Simulation summary

r2SCAN gives an In atom (bonded to 4 O; to 5 O without the defect; 2.21 Å from the defect) at an O vacancy (charge +2; the missing O was bonded to 1 In, 1 Ga and 1 Zn; nearest metals Ga at 2.1 Å, Zn at 2.1 Å, In at 2.2 Å, Ga at 3.1 Å and Ga at 3.3 Å) in amorphous In-Ga-Zn oxide (In:Ga:Zn = 3:2:1) (remark: not checked against measurements; a learned potential made the glass; without the cell's charged background, about 0.2 eV higher per unit of positive charge; with the core hole its sign may differ) an initial-state In 1s binding energy relative to the average for indium in the defect-free film of 0.54 eV and an In 1s BE shift (initial state only, same atom, defective minus pristine) of 0.70 eV.